DFT results

Li$_2$Sb [P-62c], gallium at the antimony position (11-fold site), 1 out of 12 | DFT-r2SCAN (remark: doubtful: the moment doesn't fit the electron count, so bands are partly filled on this k-mesh) | calculated electronic gap between occupied and empty levels: 0.000 eV
ordered HgSe$_{0.125}$Te$_{0.875}$ [P-42m], gallium at the mercury position (next to 1 Se and 3 Te), 6.25% Ga doping | DFT-r2SCAN | calculated electronic gap between occupied and empty levels: 0.000 eV
KLaS$_2$ [R-3m], titanium at the lanthanum position, 1 out of 7 | DFT-PBEsol | calculated electronic gap between occupied and empty levels: 0.096 eV
rutile SnO$_2$ [P4$_2$/mnm], sodium at the tin position, 25% Na doping | DFT-HSE06 | calculated electronic gap between occupied and empty levels: 0.000 eV | net spin magnetization integrated over the cell: 3 Bohr magnetons | largest local magnetic moment (spin contribution): 0.823 Bohr magnetons